## boron carbide in Cm
RPBE results
high-frequency dielectric constant: 7.05

## B2 NiAl in Pm-3m
DFT (PBEsol) results
ΔHf: -0.68 eV per atom
measured: formation enthalpy -118.5 kJ/mol (298 K)

## Cd12Ge17B8O58 in P-4
HSE06+D3 results
theoretical direct gap Eg^dir: 4.12 eV

## lithium barium fluoride in Pm-3m
RPBE results
ΔHf: -3.36 eV per atom